First-principles data

Formula	Space group	System	Theory	Remark	Result
polar o-ZrO2 co-doped on the cation sublattice with Sc (6.25%) and Mo (3.12%)	-	stress-free, one Zr29Sc2MoO64 SQS, homogeneous ferroelectric reversal, oxygen shifting across the cation planes via the Pbcm phase	DFT-PBEsol	the same calculation in r2SCAN+rVV10 missed its lab check; real films switch at far lower fields	intrinsic coercive field from the path's steepest slope (forward) 14.4 MV/cm; intrinsic coercive field from the path's steepest slope (backward) 14.5 MV/cm
C	Fd-3m	Ni on C's site, charge 0, spin 1, about C3v symmetry, nucleus: C with 3 C at 1.49 to 1.52 Å and 1 Ni at 1.76 Å, 1.76 Å from the atom with the most spin, mean of 3 alike	r2SCAN on HSE06 geometries	in a test radical the isotropic part was over 25% off the all-electron value	isotropic ¹³C hyperfine coupling a 28.0 MHz; axial ¹³C hyperfine coupling b (A∥ = a + 2b) 17.2 MHz
AlH3* + CuCl* → AlH3Cl* + Cu* step on the (101) facet of θ-phase CuAl2 with Al/Cu termination	-	-	harmonic transition-state theory on rev-vdW-DF2	this method missed its lab check on barriers	log10 of the forward rate constant in s⁻¹ (200 °C, per site at unit coverages) 9.6; log10 of the forward rate constant in s⁻¹ (300 °C, per site at unit coverages) 10.1; log10 of the forward rate constant in s⁻¹ (400 °C, per site at unit coverages) 10.5; log10 of the backward rate constant in s⁻¹ (300 °C, per site at unit coverages) 10.5
(101) surface of α-cristobalite SiO2 with NH2 at a coverage of 4.9 nm⁻²	-	O atom (in O2; bonded to O, and to Si of the surface) of reacted O3 (split into H2NO (with NH2 from the slab, with no bond to the surface) and O2 (on Si)), adsorbed at a surface density of 0.61 × 10¹⁴ per cm²	r2SCAN on r2SCAN+rVV10 geometries	one of several forms of this termination; the surface is metastable, as it has a lower form; other products may be lower	Bader charge of O (ground state) -0.83 e; Bader charge of O (with the core hole, counting its charge) -0.48 e; adsorbate's gain of Bader electrons with the core hole (which overstates the charge transfer) 0.38
amorphous oxide of In and Zn in the atomic ratio 2:1	-	O atom (bonded to 4 Zn at 1.89 to 2.02 Å), defect-free, melt-quenched sample 3	r2SCAN with semicore states	such values missed their lab check; a learned potential made the glass	quadrupole coupling C_Q of ¹⁷O 2.06 MHz
ordered GeSe0.25S0.75	P-1	Zr replacing Ge (Zr_Ge), ordered alloy, site 2i, nearest neighbors S ×2 and Se ×1, mean distance 2.48 Å, μ set to pure-element values	DFT-HSE06	a hybrid suits this metal reservoir poorly; not checked against measurements	formation energy with Fermi level in mid gap -1.86 eV; most stable charge with Fermi level in mid gap 1 e; formation energy with Fermi level at valence band top (charge +2) -3.30 eV; formation energy with Fermi level at valence band top (charge +1) -2.68 eV; formation energy with Fermi level at valence band top (charge 0) -1.33 eV
OH-terminated 4H-SiC(0001) (one OH per surface Si atom)	-	band of the Si-O stretch of O bonded to Hf and Si (mixed with the Si-O stretch of OH bonded to Si; one mode per cell) at the reacting site after the step O-H* + HfCl4 → O-HfCl3* + HCl, 1.0 nm² supercell	r2SCAN+rVV10	not checked against measurements; an idealized termination; the product may have lower forms	infrared intensity (per cell, field normal to the surface) 320 km/mol
fluorinated monoclinic HfO2(001), with 7.6 bridging F per nm², then modified (added HF: 0.9 per nm²)	-	recoil ejection of OH from the surface, kick along the outward normal to the group OH as a whole, which has 2 O-Hf bonds to the surface and whose O lies 0.96 Å below the highest atom, 1.06 nm² cell at 0 K, one trajectory after a recoil of 7.634 eV	r2SCAN molecular dynamics	-	greatest force pulling the OH back 4.73 eV/Å; rise of the OH at the greatest force 0.71 Å; angle of its flight from the normal (as the OH comes clear) 17 degrees; kinetic energy of its lateral motion (as the OH comes clear) 0.06 eV; kinetic energy of its rotation and vibration (as the OH comes clear) 0.11 eV; kinetic energy of the slab (as the OH comes clear) 0.34 eV
single Co adatom on Si(100)-(2×1):H (1 H per Si dimer atom)	-	-	transition-state theory on PBEsol with r2SCAN+rVV10's prefactor	the same calculation in r2SCAN+rVV10 missed its lab check on barriers; it lies within the top layers, so is no ordinary adatom; the saddle lies beneath the surface	rate per path of hopping in the easiest direction (25 °C) 6.4e-09 s⁻¹; rate per path of hopping in the easiest direction (100 °C) 0.00011 s⁻¹; rate per path of hopping in the easiest direction (250 °C) 7.1 s⁻¹; rate per path of hopping in the easiest direction (400 °C) 3300 s⁻¹
AlAs(111)	F-43m	step-cut slab, t = 19.7 Å, 2D cell parameters 8.03 Å, 8.03 Å and 60°, on one side, Al at 1.85 Å inward of the atom nearest the vacuum	DFT-r2SCAN	may depend on the slab's thickness	Bader charge 1.98 e; shortest Al-As distance 2.432 Å
ligand redistribution TaHF4(g) + SiH4(g) → TaH2F3(g) + SiH3F(g)	-	-	r2SCAN-D4//ωB97X-D3(BJ)	not checked against measurements	reaction enthalpy at 298 K 70.6 kJ/mol
adsorbate-free α-Al2O3(1-102)	-	ordered monolayer of the carboxylic acid C19H38O2 (R-COOH → RCOO* + H*, R = octadecyl, H* on a surface anion)	rev-vdW-DF2	not checked against measurements; a small difference, which magnifies errors	reaction energy per added molecule (on going from 2.74 to 4.11 per nm², negative if favourable) -4.9 eV
β-Si3N4(0001) with respective NH2 and NH surface densities of 6.0 and 6.0 nm⁻²	-	reaction N-H* + SiH3Me → N-SiH2Me* + H2 (first ligand exchange), 1.50 nm² surface cell	HSE06-D3(BJ)//r2SCAN+rVV10 with a CCSD(T) cluster correction	not checked against measurements	adsorption energy before reaction (negative if bound) -0.33 eV; reaction energy (from the separated reactants to the separated products) -0.78 eV; reaction energy (from the separated reactants to the adsorbed products, before desorption) -0.81 eV; desorption energy of the gaseous product 0.03 eV
MgZn3Se4	P-43m	interstitial Ru, an ordered alloy	r2SCAN with HSE06 band edges	a lower state may be missing; such peaks were too low in GaN	emission peak if radiative (electron capture at charge +2) 1.13 eV
Cl diffusion in the fcc Cu matrix, away from grain boundaries	-	-	RPBE	the same calculation in r2SCAN missed its lab check	migration barrier of the pair of substitutional Cl and a vacancy on Cu sites 1.01 eV
an O vacancy near the interface of orthorhombic HfO2(100) on amorphous SiO2	-	0.6 Å into the amorphous SiO2 from interface 1, at a site bonded to 1 Hf + 1 Si, Fermi level at the VBM of orthorhombic HfO2, against O2 molecules	HISS	one site in one model; the carrier is trapped on other atoms nearby; not converged with the cell's size; not checked against measurements	formation energy (charge -2) 17.87 eV
HfO2/SiO2 on Si0.75Ge0.25(001) strained to Si	-	Si atom (bonded to 2 Si at 2.35 to 2.37 Å, 1 Ge at 2.39 Å and 1 Sb at 2.56 Å; bonded to the added Sb; 1.8 Å into the Si0.75Ge0.25 from the Si0.75Ge0.25/SiO2 interface at the channel's upper face) at a Si dangling bond (backed by one Ge, one O and one Si) with Sb in place of the Si (charge 0; 0.3 Å into the Si0.75Ge0.25 from the Si0.75Ge0.25/SiO2 interface at the channel's upper face) in a stack	PBEsol ΔSCF on HSE06 geometries	atoms' shifts narrowly missed their lab check; one small model of the interface; the alloy is an ordered stand-in; the frozen core made Si's shifts 12% too large in test molecules	core-level Si 2p binding-energy shift (relative to the mean line inside the Si0.75Ge0.25 without the defect) -0.09 eV; initial-state part of the Si 2p shift (relative to the mean line inside the Si0.75Ge0.25 without the defect) -0.12 eV; final-state (screening) part of the Si 2p shift (relative to the mean line inside the Si0.75Ge0.25 without the defect) 0.03 eV
F-43m InSb host with beryllium incorporated at 3.12% of the indium lattice positions (4.5×10²⁰ cm⁻³)	-	non-SOC calculation, ordered array of charge-neutral dopants, undoped r2SCAN+rVV10 cell parameters	DFT-r2SCAN	not checked against measurements	Fermi level below the valence band edge (undoped host with as many holes in jellium) 0.199 eV
wurtzite AlN	P63mc	Be on Al's site next to Zn on Al's site, in its lowest form at each charge	DFT-r2SCAN	the spin is unsure; not checked against measurements	transition level above valence band (0/-1) 0.38 eV; pressure coefficient of the transition level's height above the valence band (0/-1) -11 meV/GPa; pressure coefficient of the transition level's depth below the conduction band (0/-1) 53 meV/GPa
rutile SnO2	-	N replacing O neighboring Zn replacing Sn (N_O–Zn_Sn), charge 0, spin 1/2, about C1 symmetry, nucleus: Zn with 5 O at 1.92 to 2.22 Å, part of the defect, 2.46 Å from the atom with the most spin	DD-PBE0 on HSE06 geometries	the isotropic part lacks core polarization	isotropic ⁶⁷Zn hyperfine coupling a -10.5 MHz; axial ⁶⁷Zn hyperfine coupling b (A∥ = a + 2b) -1.87 MHz
bare monoclinic ZrO2(-111)	-	Cl atom (bonded to Cl) of intact adsorbed Cl2, coverage 0.75 per nm²	r2SCAN ΔSCF on r2SCAN+rVV10 geometries	its lab check passed, but had no case like this; at best metastable, as a reacted form is lower; less sure, as electrons probably drifted into a level that the hole pulls down	core-level Cl 2p3/2 binding energy (from the vacuum level of the adsorbate-free surface, calibrated to one measured line) 204.93 eV
aqueous reaction of the HF2⁻ ion with Hf(OH)3-NH2 (a model cluster for the oxidised surface of hafnium nitride) that breaks the Hf–N bond	-	pathway with the entering group first bound to the metal, at 1 M etchant with 3 more explicit waters	ωB97M-V/SMD//B3LYP-D4	this method missed its lab check; includes the metal's uptake of water; the metal may hold too few waters	Gibbs energy of the reactant complex relative to the separated reactants (25 °C) -112.5 kJ/mol; Gibbs energy of the first transition state relative to the separated reactants (Hf-F forms, 25 °C) -79.6 kJ/mol; Gibbs energy of the first intermediate relative to the separated reactants (with the bond whole and a new group other than water on the metal, 25 °C) -152.8 kJ/mol; Gibbs energy of the second transition state relative to the separated reactants (Hf-F forms, 25 °C) -123.7 kJ/mol; Gibbs energy of the second intermediate relative to the separated reactants (with the bond whole and a new group other than water on the metal, 25 °C) -183.8 kJ/mol; Gibbs energy of the third transition state relative to the separated reactants (Hf-N breaks, 25 °C) -130.8 kJ/mol
GaN	-	Al replacing Ga neighboring F replacing N (Al_Ga–F_N), charge +1, spin 1/2, about Cs symmetry, nucleus: Ga with 4 N at 1.94 to 1.95 Å, 3.13 Å from the atom with the most spin, mean of 2 alike	DFT-HSE06	this charge is never the stable one	net spin on the atom (in its Voronoi cell) 0.008 electrons; net s spin on the atom (in its PAW sphere) 0.003 electrons; net p spin on the atom (in its PAW sphere) 0.003 electrons; net d spin on the atom (in its PAW sphere) 0.002 electrons
α-AlF3(11-20)	-	reaction Al* + 3 F* + 3 HNMe2(g) → Al vacancy + Al(NMe2)3(g) + 3 HF(g) at a top Al atom (originally bonded to 5 F), 1.39 nm² cell	HSE06-D3(BJ)//r2SCAN+rVV10	r2SCAN+rVV10 missed its lab check on which materials etch	overall reaction energy per atom removed 6.89 eV